DFT results

An F atom (bonded to C; F-C 1.34 Å; one of 3 alike) of intact adsorbed hexafluoroacetylacetone (enol) on bare a-InGaZnO4 surface (coverage 0.86 per nm²) was studied in r²SCAN ΔSCF on r²SCAN+rVV10 geometries (remark: not checked against measurements; one small patch, and a learned potential made the glass; at best metastable, as a reacted form is lower; a bond of the surface opens), where its core-level F 1s binding-energy shift (relative to F bonded to C in gaseous Hhfac, a mean over 3 such atoms) equals -0.99 eV, its initial-state part of the F 1s shift (relative to F bonded to C in gaseous Hhfac, a mean over 3 such atoms) equals -0.20 eV and its final-state (screening) part of the F 1s shift (relative to F bonded to C in gaseous Hhfac, a mean over 3 such atoms) equals -0.79 eV. Within r²SCAN ΔSCF on r²SCAN+rVV10 geometries, an F atom (bonded to 3 Hf of the surface) of reacted ClF3 (split into ClF (on O) and 2 × F (on Hf)) on clean (-111)-oriented monoclinic HfO2 surface (coverage 0.76 per nm²) (remark: not checked against measurements; other products may be lower) is found to have a core-level F 1s binding-energy shift (relative to F bonded to Cl in gaseous ClF3, a mean over 3 such atoms) of -2.40 eV, an initial-state part of the F 1s shift (relative to F bonded to Cl in gaseous ClF3, a mean over 3 such atoms) of -1.11 eV and a final-state (screening) part of the F 1s shift (relative to F bonded to Cl in gaseous ClF3, a mean over 3 such atoms) of -1.29 eV. A substitutional F impurity at the Te site in CdTe (charge -1, atom: F with 2 Cd at 2.21 to 2.22 Å, part of the defect) was studied in r²SCAN ΔSCF (remark: such values missed their lab check, which had only other elements), where its core-level F 1s binding-energy shift (relative to F on Te's site at charge +1) equals -0.73 eV, its initial-state part of the F 1s shift (relative to F on Te's site at charge +1) equals -0.52 eV and its final-state (screening) part of the F 1s shift (relative to F on Te's site at charge +1) equals -0.21 eV. Within HSE06 ΔSCF on r²SCAN+rVV10 geometries, an F atom (bonded to 2 Ga of the surface) of reacted SiF4 (split into F3Si (on Ga and O) and F (on Ga)) on bare (010)-oriented β-Ga2O3 surface (coverage 0.73 per nm²) (remark: not checked against measurements; the surface is metastable, as it has a lower form; other products may be lower) is found to have a core-level F 1s binding-energy shift (relative to F bonded to Si in gaseous SiF4) of -3.17 eV. An F atom (bonded to C; one of 2 alike) of intact adsorbed CF2 on Al2O3(0001) (α phase, clean surface) (coverage 0.73 per nm²) was studied in r²SCAN ΔSCF on r²SCAN+rVV10 geometries (remark: not checked against measurements; at best metastable, as a reacted form is lower; less sure, as electrons probably drifted into a level that the hole pulls down), where its core-level F 1s binding-energy shift (relative to F bonded to C in gaseous CF2) equals -1.88 eV and its final-state (screening) part of the F 1s shift (relative to F bonded to C in gaseous CF2) equals -1.75 eV. An F atom (in a molecule with no bond to the surface; bonded to I; F-I 1.83 Å) of intact adsorbed IF5 on (101)-oriented α-cristobalite SiO2 with a single-silanol surface concentration of 4.9 × 10¹⁴ cm⁻² (coverage 0.61 per nm²) was studied in PBEsol ΔSCF on r²SCAN+rVV10 geometries (remark: not checked against measurements; less sure, as electrons probably drifted into a level that the hole pulls down), where its core-level F 1s binding-energy shift (relative to F bonded to I in gaseous IF5, 1.83 Å from its heavy neighbour) equals -1.26 eV. Within PBEsol ΔSCF on r²SCAN+rVV10 geometries, an F atom (bonded to Ta, and to Ir of the surface; one of 2 alike) of intact adsorbed TaF5 on bare Ir(111) surface (coverage 0.98 per nm²) (remark: not checked against measurements) is found to have a core-level F 1s binding-energy shift (relative to F bonded to Ta in gaseous TaF5, a mean over 5 such atoms, after adding the adsorbate-free surface's work function) of -3.42 eV. Within HSE06 ΔSCF on r²SCAN+rVV10 geometries, an F atom (bonded to Mo, and to La of the surface; accepting 2 H bonds from O) of intact adsorbed MoF6 on hydroxylated hexagonal La2O3(0001), with 10.0 OH per nm² (coverage 0.83 per nm²) (remark: not checked against measurements; one of several forms of this termination; the surface is metastable, as it has a lower form; a bond of the surface opens; a little less sure, as it converged slowly) is found to have a core-level F 1s binding-energy shift (relative to F bonded to Mo in gaseous MoF6) of -4.87 eV. An F atom (bonded to 2 Al of the surface) of reacted CF2 (split into C (on Al and N) and 2 × F (on Al)) on (0001)-oriented AlN with three-quarters of a monolayer of fluorine atoms, referenced to the topmost aluminum layer (coverage 1.00 per nm²) was studied in PBEsol ΔSCF on r²SCAN+rVV10 geometries (remark: not checked against measurements; the slab has an unscreened polarization field; other products may be lower), where its core-level F 1s binding-energy shift (relative to F bonded to C in gaseous CF2) equals -1.76 eV. An F atom (in C5HF6O2; bonded to C; F-C 1.31 Å; one of 2 alike) of reacted hexafluoroacetylacetone (enol) (split into C5HF6O2 (on Ga and N) and H (on N)) on bare GaN (10-10) substrate (coverage 1.01 per nm²) was studied in PBEsol ΔSCF on r²SCAN+rVV10 geometries (remark: not checked against measurements; other products may be lower), where its core-level F 1s binding-energy shift (relative to F bonded to C in gaseous Hhfac, a mean over 3 such atoms) equals -0.92 eV. Within PBEsol ΔSCF on r²SCAN+rVV10 geometries, an F atom (bonded to Si of the surface) of reacted XeF2 (split into Xe (with no bond to the surface), F (on Ge and Si) and F (on Si)) on Si0.5Ge0.5(100)-(2×1), with one Cl on each dimer atom (coverage 0.82 per nm²) (remark: not checked against measurements; one random arrangement of the alloy; other products may be lower) is found to have a core-level F 1s binding-energy shift (relative to F bonded to Xe in gaseous XeF2) of -0.82 eV. Within PBEsol ΔSCF on r²SCAN+rVV10 geometries, an F atom (bonded to Si of the surface; one of 2 alike) of reacted SF6 (split into F4S (with no bond to the surface) and 2 × F (on Si)) on Si(100)-(2×1) with one NH2 and one H coadsorbed on each dimer in a non-alternating arrangement along the row (coverage 0.85 per nm²) (remark: not checked against measurements; other products may be lower) is found to have a core-level F 1s binding-energy shift (relative to F bonded to S in gaseous SF6) of -4.98 eV.